DFT results

Cd₅ZnP₂Bi₂ in Cmmm, orthorhombic by DFT (PBEsol) => volume 27.0 Å³ per atom